Calculated properties

SrNi4O8 [R-3m], (01-15) surface, ending in O over O and SrNi2 and, on the other side, ending in 2 O over 2 Ni; r2SCAN+U; average surface energy of the two slab faces 0.84 J/m2; tensile surface stress averaged over both faces and all in-plane directions 1.6 N/m
(101)-oriented TiCu4Se4 surface [I-42m, tetragonal], terminated by a half-occupied layer of Cu over Se, Cu, Se and CuTi; DFT (r2SCAN); Δz of surface Cu (positive away from the slab center) -0.24 Å
(210)-oriented RbBa2N15 surface [P2/c, monoclinic], terminated by 3 N over 2 N, 3 N and RbBa2N3, from the bulk band edges; DFT (r2SCAN); ionization potential (IP) 5.96 eV
(110)-oriented ZnFe7 surface [I4/mmm, tetragonal], terminated by Fe3Zn over 4 Fe; DFT (r2SCAN); electron work function 3.77 eV
ordered Hg0.5Zn0.5Te [P-4m2, tetragonal], N_Te; hybrid DFT (HSE06); (0/-) charge transition level above the VBM 0.02 eV; (0/-) charge transition level below the CBM 0.95 eV
α-quartz SiO2 [P3221], (01-11) surface, ending in O over Si, from the bulk band edges; DFT (r2SCAN); CBM depth below vacuum 1.75 eV; vs measured: SiO2 (amorphous): electron affinity 0.9 eV (298 K)
γ-BiB3O6, Cl_O, site 4e at 0.23 0.58 0.94; hybrid DFT (HSE06) (remark: further charges may be stable); (+/0) charge transition level above the VBM 4.32 eV; (+/0) charge transition level below the CBM 0.61 eV
ordered Zr0.5Ti0.5Te2 [P2/m, monoclinic]; r2SCAN+rVV10; formation enthalpy -0.93 eV/atom
wurtzite ZnO, S_O–Ag_Zn center; PBE0 (remark: Ag_Zn–S_O(+5) can rearrange into a lower defect; Ag_Zn–S_O(+5) has rearranged away from the named sites; the host may rearrange around Ag_Zn–S_O(+5); Ag_Zn–S_O(+5) may not be converged); (5+/3+) charge transition level above the VBM 1.09 eV
(100)-oriented ZrAs surface [Fm-3m, cubic], terminated by ZrAs over ZrAs; DFT (r2SCAN); electron work function 3.75 eV
HgZnS2 [Cm], S on Hg's site, site 2a at 0 0 0; r2SCAN with HSE06 band edges (remark: further charges may be stable); (2+/+) charge transition level above the VBM 0.09 eV; (2+/+) charge transition level below the CBM 1.43 eV; (+/0) charge transition level above the VBM 0.70 eV; (+/0) charge transition level below the CBM 0.82 eV
(001)-oriented Ti5C4N surface [Immm, orthorhombic], terminated by a half-occupied layer of TiN over TiC; DFT (r2SCAN); tensile surface stress τ averaged over in-plane directions 0.6 N/m
(11-2)-oriented CoSrF5 surface [C2/c, monoclinic], terminated by F over F, F and Sr, from the bulk band edges; r2SCAN+U; CBM depth below vacuum 5.99 eV
(010)-oriented Na2H4Te2O7 surface [P-1, triclinic], terminated by H over H, O, HO and H, from the bulk band edges; DFT (r2SCAN); CBM depth below vacuum 1.08 eV
Ba2BN2F [Pnma], N on F's site; hybrid DFT (HSE06); (0/-) charge transition level above the VBM 1.12 eV; (0/-) charge transition level below the CBM 2.57 eV; (-/2-) charge transition level above the VBM 2.25 eV; (-/2-) charge transition level below the CBM 1.44 eV
Ga6Ba2O11 [Pnnm, orthorhombic], O_i; hybrid DFT (HSE06) (remark: further charges may be stable); (0/2-) charge transition level above the VBM 2.79 eV; (0/2-) charge transition level below the CBM 1.75 eV
ScSe2 [C2/m, monoclinic]; r2SCAN with HSE06 band edges; E_C − E_F at the n-type dopability limit 0.17 eV
SnBeAg2Se4 [I-42m, tetragonal], Eu_Ag; r2SCAN+rVV10 with HSE06 band edges (remark: further charges may be stable); number of unpaired electrons (q = +1) 7
VO2(R), (101) slab, terminated by O over V; DFT (r2SCAN); tensile surface stress τ averaged over in-plane directions -0.4 N/m
MgSr2Ge2O7 melilite, Sb_Ge; r2SCAN with HSE06 band edges; (+/0) charge transition level above the VBM 3.42 eV; (+/0) charge transition level below the CBM 2.07 eV; (0/-) charge transition level above the VBM 3.93 eV; (0/-) charge transition level below the CBM 1.56 eV
SrZn2(AsO4)2 [P21/c], Sr vacancy; hybrid DFT (HSE06) (remark: further charges may be stable); (2+/0) charge transition level above the VBM 0.78 eV; (2+/0) charge transition level below the CBM 4.30 eV; (0/2-) charge transition level above the VBM 1.50 eV; (0/2-) charge transition level below the CBM 3.57 eV
Bi2Ca3Te6 [R-3m, rhombohedral], V_Te[0], site 6c at 0 0 0.19, Te-rich; r2SCAN+rVV10; formation energy 2.18 eV
(010)-oriented CoV2O10P2 surface [P21/c, monoclinic], terminated by O over V, from the bulk band edges; r2SCAN+U; CBM depth below vacuum 6.12 eV
α-GeSe, Ga_Ge, in the growth that favours it most; r2SCAN+rVV10 with HSE06 band edges; formation energy E_f of the defect with charge +1 for a Fermi level at the top of the valence band 0.84 eV; formation energy E_f of the defect with charge 0 for a Fermi level at the top of the valence band 1.13 eV; formation energy E_f of the defect with charge -1 for a Fermi level at the top of the valence band 1.55 eV
ZrSiO4 [I41/amd], La on Zr's site next to a vacancy of O; DFT (r2SCAN); (+/-) charge transition level above the VBM 2.81 eV; (-/2-) charge transition level above the VBM 5.35 eV
SnCa2O4 [Imma, orthorhombic], Al_Sn, in the growth that favours it most; r2SCAN with HSE06 band edges (remark: further charges may be stable); formation energy E_f of the defect with charge 0 for a Fermi level at the top of the valence band 1.94 eV; formation energy E_f of the defect with charge -1 for a Fermi level at the top of the valence band 3.43 eV
(100)-oriented VTiF6 surface [Fm-3m, cubic], terminated by F over TiVF4; r2SCAN+U; theoretical surface band gap 0.74 eV
(101)-oriented AlCuKF6 surface [Pnma, orthorhombic], terminated by F over Cu and K; DFT (r2SCAN); μ_loc (topmost Cu atoms) 0.72 Bohr magnetons
MgCaB14 [Imma, orthorhombic], V_Mg; hybrid DFT (HSE06); (-/2-) charge transition level above the VBM 1.24 eV; (-/2-) charge transition level below the CBM 0.54 eV
rock-salt SnTe [Fm-3m]; r2SCAN+rVV10; formation enthalpy -0.28 eV/atom; vs measured: formation enthalpy -61.2 kJ/mol (NaCl structure (B1), 298 K)
K(H2SO4)(HSO4) [P21/c], (011) surface, ending in 2 O over H, from the bulk band edges; hybrid DFT (HSE06); ionization potential (IP) 8.82 eV
A15 Mo3Si, V_Si[0], Si-rich; DFT (r2SCAN); formation energy 3.66 eV